Computed values

Ru in No. 194, Ni_Ru at the unstable stacking fault along the 1/3[-12-10] slip path on (10-10) / PBEsol on r2SCAN geometries (remark: not checked against measurements; the reference site may not be converged) / segregation energy at the site closest to the fault plane (negative = bound): -0.087 eV / minimum segregation energy among sites near the fault, negative if attractive: -0.231 eV